Calculated properties

r²SCAN gives SiSn (space group P63mc) (started as P63mc (form 2)) (remark: doubtful: it includes the strain energy of another functional's geometry) a formation energy of 0.16 eV/atom.